DFT results

Q: What does r²SCAN give for interstitial H near the interface of HfO2 on In-terminated InP(001) (6.2 Å into the InP from interface 2, the lower cation-terminated (001) face of InP against HfO2, bonded to 1 P at charge +1, bonded to 1 In at charge -1) (remark: one site in one model; shallow levels aren't counted; its depth differs with its charge)?
A: The stable charge state q for E<sub>F</sub> anywhere in the InP band gap is 1 e.